{"formula": "PbSiTe₃", "sg": "C2/m", "xc": "r2SCAN+rVV10", "energy of formation [eV per atom]": -0.2}
{"formula": "Ni₁₄NbSc", "sg": "P4/mmm", "xc": "DFT (r2SCAN)", "energy of formation [eV per atom]": -0.1}
{"formula": "Gd₂PbI₂", "sg": "P-3m1", "xc": "r2SCAN+rVV10", "energy of formation [eV per atom]": -1.2}
{"formula": "ZnMgSr₃", "sg": "Cmcm", "xc": "DFT (r2SCAN)", "energy of formation [eV per atom]": -0.1}
{"formula": "AmCu2", "sg": "P6/mmm", "xc": "DFT (r2SCAN)", "energy of formation [eV per atom]": -0.1}
{"formula": "SnIn₅Sr₅", "sg": "P-6m2", "xc": "DFT (r2SCAN)", "energy of formation [eV per atom]": -0.6}
{"formula": "C₂₆H₁₉N₃O₆", "sg": "C2", "xc": "r2SCAN+rVV10", "energy of formation [eV per atom]": -0.2}
{"formula": "Bi₂InAu₂", "sg": "P6₃/mmc", "xc": "r2SCAN+rVV10", "energy of formation [eV per atom]": 0.0}
{"formula": "HgCuCs₂F₆", "sg": "I4/mmm", "xc": "r2SCAN+U", "energy of formation [eV per atom]": -2.3}
{"formula": "Cr₄Ti₂C₃As₃", "sg": "C2/c", "xc": "DFT (r2SCAN)", "energy of formation [eV per atom]": -0.4}
{"formula": "Tc₂Ba₆ON₆", "sg": "R-3", "xc": "DFT (r2SCAN)", "energy of formation [eV per atom]": -1.1}
{"formula": "NpLuBa₂O₆", "sg": "Fm-3m", "xc": "DFT (r2SCAN)", "energy of formation [eV per atom]": -3.5}
{"formula": "CdCaNa₂As₂", "sg": "Pmc2₁", "xc": "DFT (r2SCAN)", "energy of formation [eV per atom]": -0.8}
{"formula": "CuAu2F12", "sg": "C2/c", "xc": "r2SCAN+U", "energy of formation [eV per atom]": -1.2}
{"formula": "MgIn₂B₂O₆", "sg": "P-1", "xc": "DFT (r2SCAN)", "energy of formation [eV per atom]": -2.2}
{"formula": "Bi₂HoO₄Cl", "sg": "P4/mmm", "xc": "DFT (r2SCAN)", "energy of formation [eV per atom]": -2.3}
{"formula": "AuAg₆Pt₂", "sg": "C2/m", "xc": "DFT (r2SCAN)", "energy of formation [eV per atom]": 0.0}
{"formula": "Cs2PaNpS4", "sg": "P2/m", "xc": "r2SCAN+rVV10", "energy of formation [eV per atom]": -1.8}
{"formula": "CsReCl2F6", "sg": "P21/c", "xc": "DFT (r2SCAN)", "energy of formation [eV per atom]": -2.1}
{"formula": "ordered Zr₀.₅Ti₀.₅Ag₂", "sg": "P4/mmm", "xc": "DFT (r2SCAN)", "energy of formation [eV per atom]": 0.0}
{"formula": "CrUP", "sg": "P2₁/m", "xc": "DFT (r2SCAN)", "energy of formation [eV per atom]": -0.7}
{"formula": "Cr₂MgB₆", "sg": "Immm", "xc": "DFT (r2SCAN)", "energy of formation [eV per atom]": -0.2}
{"formula": "La2Co3RhAs4", "sg": "P-4m2", "xc": "DFT (r2SCAN)", "energy of formation [eV per atom]": -0.8}
{"formula": "Ba4Bi3O11", "sg": "Amm2", "xc": "DFT (r2SCAN)", "energy of formation [eV per atom]": -1.9}